First-principles data

rhombohedral Mg1 O3 Si1 in R3c, at p = 4.5 GPa by PBEsol -> lowest optical phonon at the zone centre (negative if imaginary) 274.2 cm⁻¹, mean lattice thermal conductivity at 300 K 23.05 W/(m K), lattice thermal conductivity across the c axis at 300 K 23.41 W/(m K), lattice thermal conductivity along the c axis at 300 K 22.35 W/(m K), mean lattice thermal conductivity at 300 K with a single isotope of each element 23.47 W/(m K); vs experiment: Mg1 O3 Si1 (enstatite, Pbca) at ambient pressure: thermal conductivity 4.34 W/(m K) (293 K), thermal conductivity 4.5 W/(m K) (298 K, average of literature measurements, mostly 20-35 C)
Mg2Zn3O5 in Imm2 by MS-PBEl -> hole mass (harmonic mean over directions) 1.249 m_e
trigonal Al2 As3 B1 in P3m1, -1% [0001] uniaxial strain by r2SCAN -> computed band gap 0.7 eV
monoclinic Cu1 Ga1 Mg1 Se3 in Cm by HSE06 -> computed band gap 1.3 eV